Simulation summary

According to rev-vdW-DF2, LaAgSb (P6̄m2) has a volume per atom of 26.7 Å³ per atom.
At the MS2 level, PdCu2In (P4/mmm) (remark: doubtful: it includes the strain energy of another functional's geometry) shows a heat of formation of -0.23 eV per atom.
In experiments on As2O3 (phase not stated), the band gap is 4.0 eV (approximate value). At the HSE06 level, As₂O₃ (P31c) shows a calculated bandgap of 4.09 eV.
Experimentally, SiC (4H, P63mc) has an electron mobility of 1000 cm²/(V s), an electron mobility of 1000 cm²/(V s) (in the basal plane, 298 K, low doping), an electron mobility of 0.1 m²/(V s) (along c), a hole mobility of 120 cm²/(V s) (300 K, maximum), a hole mobility of 120 cm²/(V s) (in the basal plane, 298 K) and a hole mobility of 120 cm²/(V s) (along c, 298 K). At the PBEsol on HSE06 bands+SOC level, 2H-SiC shows a directionally averaged electron mobility at 300 K of 1694 cm2/V·s, an ab-plane electron mobility μ_e at T = 300 K of 1387 cm2/V·s, a c-axis electron mobility μ_n (300 K) of 2308 cm2/V·s, a p-type carrier mobility at 300 K (orientational average) of 141.0 cm2/V·s, a mobility of holes parallel to the basal plane at T = 300 K of 148.4 cm2/V·s and a hole mobility along the c axis at 300 K of 126.2 cm2/V·s.
At the PBEsol level, Fe₂Cu₃ (I4/mmm) shows a magnetic moment per atom of 1.03 μB/atom.
According to PBEsol, ZrGaAl₂ (I4/mmm) (at 15 GPa) has a softest optical mode frequency at q = 0 (negative if unstable) of 97.89 cm⁻¹.
According to vdW-DF-cx, YAgS2 (C2) has a hole conductivity effective mass (directional harmonic mean) of 0.598 m0.
At the LDA level, CoNiP (P4/nmm) shows a softest optical mode frequency at q = 0 (negative if unstable) of 117.2 cm⁻¹.
According to HSE06, YRuSi (P4/nmm) has a single-crystal elastic constant C33 of 139.2 GPa, a single-crystal elastic constant C44 of 52.80 GPa, a ν_H of 0.241, a longitudinal acoustic velocity (polycrystalline average) of 5.674 km/s, a transverse acoustic velocity v_T in polycrystalline form of 3.316 km/s and a Debye temperature Θ_D from the average sound velocity of 409.7 K.
According to r2SCAN, LiIrAs₂O₆ (R3) (remark: doubtful: two programs disagree under PBEsol) has a hole conductivity effective mass (directional harmonic mean) of 2.609 m0.
According to PET-OMat-S (machine-learned potential), InAl4P4Sb (R3m) (remark: without LO-TO splitting) has a highest phonon wavenumber at q = 0 (without LO–TO splitting) of 439 cm⁻¹.
According to r2SCAN, Ta3RuVN5 (P3m1) has a volume per atom of 10.3 Å³ per atom.
At the HSE06 level, KNaO (Cmce) shows a heat of formation of -1.00 eV per atom.
At the LDA level, CoMg (Pm3̄m) shows a density of states N(E) averaged over approximately E_F ± 0.2 eV of 1.513 states/eV per atom, an avg. Fermi velocity v_F of 2.586 10⁵ m/s, an electron spin polarization in an energy window around E_F of -70.51 % and a maximum atom-resolved spin moment of 0.588 μB.
At the PBEsol+DMFT level, Sr₂RuBO₆ (Fm3̄m) (remark: not the ground state) shows a largest local d moment surviving at long times in the paramagnet of 2.251 μB and a largest instantaneous d-electron local moment of 2.596 μB.
At the HISS+SOC level, BaSrSn₂Te₄ (P2/m) shows a calculated bandgap of 1.66 eV.